Computed values

single adatom of Zr at a step of type A (square microfacet) on Ni(111); RPBE; shortest distance to an Ni atom at the bottom of the step 2.47 angstrom; Bader charge at the step's foot 1.26 e; magnitude of the Hirshfeld-partitioned spin moment at the step foot 0.29 Bohr magnetons